DFT results

Calculations on a (010)-oriented Y6Bi3TeSe2 surface (C2/m, #12) (19.2 Å thick) with HSE06 yield a vacuum work function of 3.1 eV.
With optB88-vdW, we obtain for a nanosheet of MoReS3Se (Cm, #8) (layer number N = 1) (remark: doubtful) a vacuum work function of 4.2 eV.
With LDA, we obtain for a (110)-oriented ZrTi2Mn surface (P4/mmm, #123) (8.5 Å thick) a vacuum work function of 4.3 eV.
With HSE03, we obtain for a (010)-oriented Sc3As2S surface (Immm, #71) (10.7 Å thick) a vacuum work function of 3.4 eV.
With r2SCAN+SOC, we obtain for a (001)-oriented FeB-type ZrGe surface (10.7 Å thick) a vacuum work function of 3.8 eV.
Calculations on a (001)-oriented Hf2Ta3 surface (C2/m, #12) (5.8 Å thick) with PBEsol yield a vacuum work function of 3.5 eV.
Calculations on the (100) surface of VAu (P21/m) (8.2 Å film) with HISS yield a vacuum work function of 4.4 eV.
Calculations on a (001)-oriented film of Ag4Cu5 (approx. thickness: 12 Å, orientation: {531} (parent cubic basis), substitution: Rh for outermost Ag) with optB88-vdW yield a vacuum work function of 4.8 eV.
Calculations on a (110)-oriented La3Cu2Zn surface (P4/mmm, #123) (10.3 Å thick) with PBEsol yield a vacuum work function of 2.8 eV.
With vdW-DF, we obtain for the (101) surface of CrIr (P4/mmm) (6.4 Å film) (remark: doubtful) a vacuum work function of 4.9 eV.
With r²SCAN, we obtain for the point defect Si_As in a sheet of GeAsSe (substituted fraction x = 1/12) (remark: doubtful) a vacuum work function of 5.3 eV.
Calculations on a (110)-oriented ScTaRuFe surface (F-43m, #216) (4.4 Å thick) with r2SCAN-L yield a vacuum work function of 4.0 eV.